1. CsMnVCl₆ (cesium manganese vanadium chloride) (space group P312): DFT-PBEsol B_0 19 GPa
2. intermetallic CaSc₄Zn₅ (space group P4/mmm): DFT-PBEsol B_0 71 GPa
3. intermetallic CaAuAl (space group P-62m): DFT-PBEsol B_0 73 GPa
4. ScIBr (space group P2₁/m): r2SCAN+D3(BJ) B_0 20 GPa
5. InGa₅P₂As₄ (space group Pm): PET-OMat-S (machine-learned potential) B_0 61 GPa
6. Y₃ScRh₄Te₄ (yttrium scandium rhodium telluride) (space group P-43m): DFT-PBEsol B_0 113 GPa
7. MgPb3Sn2Se6 (space group P3m1): PET-OMAD-S (machine-learned potential) B_0 51 GPa
8. intermetallic La₄PtNi₃ (space group Pmm2): DFT-r2SCAN B_0 64 GPa